purple plague (AuAl2) [Fm-3m, #225], V_Al-N_i complex by RPBE + defect scattering theory (remark: not checked against measurements; spin-orbit coupling would change it; only metastable, as the same atoms are lower as a pair) -> residual resistivity in the dilute limit 22.0 μΩ cm per at.%
rhodium (Rh) [Fm-3m, #225], V_Rh-N_i complex by LAK + defect scattering theory -> residual resistivity in the dilute limit 4.65 μΩ cm per at.%